Simulation summary

Crystal	Symmetry	System	Theory	Remark	Result
Ta2NbIr	P4_2/mmc	-	r²SCAN	-	lattice parameter along the a axis 5.160 angstrom; cell length c 5.110 angstrom; crystallographic density Dx 15.79 g/cc; mean nearest-neighbour distance 2.641 angstrom
Ba2LaTaO6	R-3	+0.8% uniaxial strain along [1-100]	MACE-MPA-0 (machine-learned potential)	without LO-TO splitting	ω_max(Γ) 736 cm^-1